Computed values

Calculations on the gas-phase dissociative ionization e⁻ + Pt(O2CH) → Pt + O2CH⁺ (rearranged) + 2 e⁻ with ωB97M-V//ωB97X-D3(BJ) (remark: not checked against measurements; a ground state's spin is unsure) yield a thermodynamic energy threshold E_thr at 0 K of 10.57 eV.

Calculations on the gas-phase dissociative electron attachment e⁻ + HfMeF3 → HfF3 + CH3⁻ with r²SCAN-D4//ωB97X-D3(BJ) (remark: not checked against measurements) yield a thermodynamic energy threshold E_thr at 0 K of 3.37 eV.

With PBE0-D3(BJ)//ωB97X-D3(BJ), we obtain for the gas-phase dissociative electron attachment e⁻ + Cu(CNMe) → Cu + CNMe⁻ (as loosely held pieces) (CNMe: methyl isocyanide) (remark: not checked against measurements) a thermodynamic energy threshold E_thr at 0 K of 1.07 eV.

Calculations on the dipolar dissociation (DD) channel e⁻ + FeOBr → Br⁻ + [FeO]⁺ + e⁻ (gas phase) with PBE0-D3(BJ)//ωB97X-D3(BJ) (remark: not checked against measurements) yield a thermodynamic energy threshold E_thr at 0 K of 8.80 eV.

Calculations on the gas-phase dissociative ionization e⁻ + BH2(SMe) → BH2⁺ + SMe + 2 e⁻ with r²SCAN-D4//ωB97X-D3(BJ) (remark: not checked against measurements) yield a thermodynamic energy threshold E_thr at 0 K of 13.17 eV.

Calculations on the gas-phase dissociative electron attachment e⁻ + MoCpCl(CO) → MoCpCl⁻ + CO with r²SCAN-D4//ωB97X-D3(BJ) (remark: not checked against measurements) yield a thermodynamic energy threshold E_thr at 0 K of 1.01 eV.

Calculations on dissociative ionization of gas-phase C2H4 by electron impact to give C2H3⁺ + H + 2e⁻ (parent molecule: ethylene) with CCSD(T)//ωB97X-D3(BJ) yield a thermodynamic energy threshold E_thr at 0 K of 13.32 eV.

Calculations on the gas-phase ion-pair formation e⁻ + GeH2Me → GeHMe⁺ + H⁻ + e⁻ with B2GP-PLYP-D3(BJ)//ωB97X-D3(BJ) (remark: not checked against measurements) yield a thermodynamic energy threshold E_thr at 0 K of 10.14 eV.